monoclinic CrRbP<sub>2</sub>Se<sub>4</sub>S<sub>3</sub> [No. 5]
functional: r2SCAN+rVV10
effective electron mass in the b direction: 1.6 m₀
electron mass 12° off the ab-plane normal: 5.7 m₀
electron m* at 12° relative to the a axis: 9.3 m₀

La5PtIn2 [Pbam]
functional: r2SCAN meta-GGA
remark: metallic, and in good metals electrons carry most of the heat
Pugh's ductility index (B/G): 3.00
longitudinal sound velocity: 2.97 km s⁻¹
shear wave velocity: 1.43 km s⁻¹
Debye sound velocity v<sub>D</sub>: 1.60 km s⁻¹
characteristic Debye temperature Θ: 149 K
minimum lattice thermal conductivity: 0.32 W/mK